DFT results

Compound & Space group & System & Functional & Remark & Result \\
\hline
α-quartz SiO2(10-10) with 7.6 vicinal silanols per nm², after replacing 7.6 OH per nm² by F & - & removal of one surface atom as SiF4(g), cell area 1.31 nm² & HSE06//r²SCAN+rVV10 & not checked against measurements; an upper bound & removal energy (at the easiest site found, with any ligands taken from the surface) 8.61 eV \\
aqueous equilibrium [Cu(NO3)2(H2O)2]⁻ + NO3⁻ ⇌ [Cu(NO3)3]²⁻ + 2 H2O & - & ligand, in any protonation state: nitrate & ωB97M-V/C-PCM//B3LYP-D4 with no outer waters & the same calculation in ωB97M-V/SMD missed its lab check & log10 of the binding constant at 25 °C 0.3 \\
α-Al2O3 & R-3c, no. 167 & Ni_i center, charge +2, spin 1, about S6 symmetry, nucleus: O with 4 Al at 1.85 to 1.99 Å, 4.62 Å from the atom with the most spin, mean of 6 alike & r²SCAN on HSE06 geometries & - & quadrupole coupling eQVzz/h of ¹⁷O 2.30 MHz; net spin on the atom (in its Voronoi cell) 0.003 electrons \\
single Al adatom on hydroxylated monoclinic HfO2(-111), with 2.3 terminal OH and 2.3 bridging OH per nm² & - & without surface reaction & HSE06+D3(BJ)//r²SCAN+rVV10 & the same calculation in r2SCAN+rVV10 missed its lab check & binding energy against the free atom (positive if bound) 2.39 eV \\